Computed values

r²SCAN run on La2Pt3Al9 in C2/c finished: net magnetic moment μ = 0.0 Bohr magnetons per atom
r²SCAN+U run on AgCuNiF6 in P-31c, No. 163 finished: net magnetic moment μ = 0.0 Bohr magnetons per atom
r²SCAN run on Sr3Al2 in Cmmm, No. 65 finished: net magnetic moment μ = 0.1 Bohr magnetons per atom
r²SCAN run on Zr6CrTe2 in P-62m, No. 189 finished: net magnetic moment μ = 0.0 Bohr magnetons per atom
r²SCAN run on Li3U2HfS6 in C2/m finished: net magnetic moment μ = 0.0 Bohr magnetons per atom
r²SCAN+U run on BiCoO(PO4) in P21/c, No. 14 finished: net magnetic moment μ = 0.0 Bohr magnetons per atom
r²SCAN run on Rb2AgCuF6 in Fm-3m, No. 225 finished: net magnetic moment μ = 0.0 Bohr magnetons per atom
r²SCAN run on NiPt3Zn in C2/m, No. 12 finished: net magnetic moment μ = 0.2 Bohr magnetons per atom
r²SCAN+U run on NaPu2F6 in I4/mmm, No. 139 finished: net magnetic moment μ = 0.0 Bohr magnetons per atom
r²SCAN run on Sc3Mg2Ag in P4/mmm, No. 123 finished: net magnetic moment μ = 0.0 Bohr magnetons per atom
r²SCAN run on Na5Nb2F13 in C2/m finished: net magnetic moment μ = 0.0 Bohr magnetons per atom
r²SCAN run on Cs3Ag2LaF9 in P-3m1, No. 164 finished: net magnetic moment μ = 0.1 Bohr magnetons per atom
r²SCAN+rVV10 run on Ba6Ag2Al in Fmmm, No. 69 finished: net magnetic moment μ = 0.0 Bohr magnetons per atom
r²SCAN run on Li2RuO4 in P4122, No. 91 finished: net magnetic moment μ = 0.3 Bohr magnetons per atom
r²SCAN+U run on BaMnSnF6 in P3 finished: net magnetic moment μ = 0.0 Bohr magnetons per atom
r²SCAN run on MgCd2OsO6 in P21/c, No. 14 finished: net magnetic moment μ = 0.0 Bohr magnetons per atom
r²SCAN run on Hf2Fe in I4/mcm finished: net magnetic moment μ = 0.0 Bohr magnetons per atom
r²SCAN run on Ba2CoPdN in P4/mmm, No. 123 finished: net magnetic moment μ = 0.0 Bohr magnetons per atom
r²SCAN+U run on SrMn3(PO4)3 in Imma finished: net magnetic moment μ = 0.0 Bohr magnetons per atom
r²SCAN run on Ra2EuB6O12 in R-3, No. 148 finished: net magnetic moment μ = 0.3 Bohr magnetons per atom
r²SCAN+rVV10 run on C8H12Br4CuN6 in P21/c, No. 14 finished: net magnetic moment μ = 0.0 Bohr magnetons per atom
r²SCAN+U run on inverse weberite ZnFeF5·2H2O finished: net magnetic moment μ = 0.0 Bohr magnetons per atom
r²SCAN+rVV10 run on C7H10CuN2O6 in P-1 finished: net magnetic moment μ = 0.0 Bohr magnetons per atom
r²SCAN run on Ca3Ni8Cu in R-3m, No. 166 finished: net magnetic moment μ = 0.2 Bohr magnetons per atom